Calculated properties

HSE predicts that a substitutional Nb impurity at the Si site in alpha-quartz SiO2 (#154) (total magnetization (μB): 0 for q = +1, 1 for q = 0) (remark: the carrier changes its orbital on the way; from an extrapolated curve; such barriers missed their lab check, and real ones can be far lower) has a classical electron trapping barrier from configuration-coordinate potential energy curves, defect charge +1 before capture of 0.46 eV.

DD-r2SCAN predicts that interstitial B in monoclinic HfO2 (#14) (net spin moment: 1 μB for charge +2, 0 μB for charge +1, metastable defect configuration for charge +1) (remark: one charge is never the lowest (negative U); the host also self-traps holes; such barriers missed their lab check, and real ones can be far lower) has a classical h⁺ capture barrier (CCD curve crossing, q_initial = +1) of 1.26 eV and a ΔEb for h⁺ capture (Marcus), initial charge state +1 of 1.18 eV.

DD-r2SCAN predicts that a substitutional P impurity at the N site in β-Si3N4 (#176) (3-fold Si-coordinated N site, mean distance 1.74 Å, total magnetic moment 1 μB for q = -1 and 0 μB for q = -2, metastable configuration for q = -1) (remark: one charge is never the lowest (negative U); such barriers missed their lab check, and real ones can be far lower) has a classical electron trapping barrier from configuration-coordinate potential energy curves, defect charge -1 before capture of 0.44 eV and a Marcus-theory energy barrier to electron capture, initial charge -1 of 0.53 eV.

r²SCAN predicts that a substitutional K impurity at the Ga site in wurtzite GaN (total magnetization (μB): 2 for q = 0, 1 for q = -1) (remark: the spin is unsure; from an extrapolated curve; such barriers missed their lab check, and real ones can be far lower) has a classical h⁺ capture barrier (CCD curve crossing, q_initial = -1) of 0.19 eV.

DD-r2SCAN predicts that the complex formed by an In vacancy defect and an O vacancy defect in ZnGaInO4 (#10) (ordered cations, In-site coordination 6 O (2.19 Å mean) and O-site coordination 3 In + 1 Zn (2.12 Å mean), magnetic moment 1 μB at charge +2 and 2 μB at charge +1, metastable structure in charge state +1) (remark: one charge is never the lowest (negative U); such barriers missed their lab check, and real ones can be far lower) has a classical h⁺ capture barrier (CCD curve crossing, q_initial = +1) of 1.59 eV.

r²SCAN predicts that a substitutional Fe impurity at the Si site in zinc blende Si0.5Ge0.5 (ordered alloy, total magnetic moment 5 μB for q = -1 and 4 μB for q = -2) (remark: one charge would lose its carrier to a band; such barriers missed their lab check, and real ones can be far lower) has a classical electron trapping barrier from configuration-coordinate potential energy curves, defect charge -1 before capture of 0.10 eV and a Marcus-theory energy barrier to electron capture, initial charge -1 of 0.10 eV.

DD-r2SCAN predicts that a substitutional Be impurity at the C site in 4H-SiC (C(k) site, total magnetization 1 μ_B (q = -1) and 0 μ_B (q = -2)) (remark: the same atoms are lower as another defect; such barriers missed their lab check, and real ones can be far lower) has a classical electron trapping barrier from configuration-coordinate potential energy curves, defect charge -1 before capture of 0.32 eV, a Marcus-theory energy barrier to electron capture, initial charge -1 of 0.26 eV and a ΔEb for h⁺ capture (Marcus), initial charge state -2 of 2.35 eV.

DD-r2SCAN predicts that a vacancy of O next to a vacancy of O in beta-Ga2O3 (C2/m) (on the O site with 3 Ga neighbours at a mean 1.87 Å and the O site with 3 Ga neighbours at a mean 1.87 Å, net spin 1 μB at charge +1 and 0 μB at charge 0, in a metastable form at charge +1) (remark: one charge is never the lowest (negative U); such barriers missed their lab check, and real ones can be far lower) has a classical electron trapping barrier from configuration-coordinate potential energy curves, defect charge +1 before capture of 0.32 eV and a Marcus-theory energy barrier to electron capture, initial charge +1 of 0.34 eV.

HSE gives a substitutional Si impurity at the Zr site in monoclinic ZrO2 (#14) (net spin moment: 1 μB for charge +1, 0 μB for charge 0, metastable defect configuration for charge +1) (remark: the host also self-traps holes; from an extrapolated curve; such barriers missed their lab check, and real ones can be far lower) a classical h⁺ capture barrier (CCD curve crossing, q_initial = 0) of 0.05 eV and a ΔEb for h⁺ capture (Marcus), initial charge state 0 of 0.07 eV.

HSE predicts that the complex formed by a substitutional Sn impurity and interstitial H in diamond cubic Si (total magnetization (μB): 1 for q = 0, 0 for q = -1) (remark: one charge is never the lowest (negative U); from an extrapolated curve; such barriers missed their lab check, and real ones can be far lower) has a classical electron trapping barrier from configuration-coordinate potential energy curves, defect charge 0 before capture of 0.43 eV and a classical h⁺ capture barrier (CCD curve crossing, q_initial = -1) of 1.37 eV.